{"formula": "Pb3CdS2Se2", "sg": "R3m, No. 160", "case": "[11-20], [1-100] shear strain component = +3.6%", "xc": "SG4", "total energy per atom referenced to zero strain [meV atom⁻¹]": 2.367, "τ [GPa]": 0.830}
{"formula": "wurtzite indium monophosphide", "sg": "P63mc, No. 186", "case": "-1.6% (11-20) biaxial strain", "xc": "DFT-r2SCAN", "total energy per atom referenced to zero strain [meV atom⁻¹]": 5.405, "avg. in-plane stress (+ = tension) [GPa]": -2.095}
{"formula": "anatase titanium(IV) oxide", "case": "uniaxially strained by -0.75% along [100]", "xc": "DFT-r2SCAN", "total energy per atom referenced to zero strain [meV atom⁻¹]": 0.492, "tension-positive uniaxial stress [GPa]": -1.840}
{"formula": "In2Al5As6Sb", "sg": "R3m, No. 160", "case": "-2.25% equibiaxial strain in (0001), other strain components zero", "xc": "MACE-MPA-0+D3(BJ) (machine-learned potential)", "total energy per atom referenced to zero strain [meV atom⁻¹]": 14.00, "avg. in-plane stress (+ = tension) [GPa]": -4.223}
{"formula": "magnesium cadmium zinc oxide (Mg2CdZn3O6)", "sg": "P3m1, No. 156", "case": "+1.6% (10-10) biaxial strain", "xc": "MACE-MPA-0 (machine-learned potential)", "total energy per atom referenced to zero strain [meV atom⁻¹]": 4.248, "avg. in-plane stress (+ = tension) [GPa]": 3.914}
{"formula": "Ta2WSiC4", "sg": "P3m1, No. 156", "case": "-0.8% (0001) biaxial strain", "xc": "MACE-MPA-0 (machine-learned potential)", "total energy per atom referenced to zero strain [meV atom⁻¹]": 1.136, "avg. in-plane stress (+ = tension) [GPa]": -1.813}
{"formula": "AuSiAs", "sg": "R3m, No. 160", "case": "uniaxially strained by -3% along [11-20]", "xc": "DFT-r2SCAN", "total energy per atom referenced to zero strain [meV atom⁻¹]": 7.029, "tension-positive uniaxial stress [GPa]": -3.411}
{"formula": "rock-salt strontium monoxide", "case": "+1.2% (110) biaxial strain", "xc": "PET-OMAD-S (machine-learned potential)", "total energy per atom referenced to zero strain [meV atom⁻¹]": 2.651, "avg. in-plane stress (+ = tension) [GPa]": 2.082}